A neutral Se-on-S antisite in Mg3CdS2Se2 [Cmm2] (32-atom cell, from the pure elements) was studied in mBEEF, where its defect formation energy equals 0.4 eV.

A neutral Hf-on-Pd antisite (Hf_Pd) in cubic Fe4HfPd [F-43m] (24 atoms per supercell, pure elements as reference) was studied in PET-OMat-S (machine-learned potential), where its defect formation energy equals -1.1 eV.

A neutral Sn-on-S antisite (Sn_S) in orthorhombic Pb3SSe3Sn [Amm2] (32 atoms per supercell, pure elements as reference) was studied in hybrid DFT (HSE06) (remark: doubtful: it includes the strain energy of another functional's geometry), where its defect formation energy equals 2.6 eV.

A neutral Al vacancy defect (v_Al) (next to 8 Al and 4 Mo) in tetragonal Al12Mo2NbTi [I4/mmm] (32 atoms per supercell, pure elements as reference) was studied in PET-MAD-S 1.6 (machine-learned potential), where its defect formation energy equals 1.0 eV.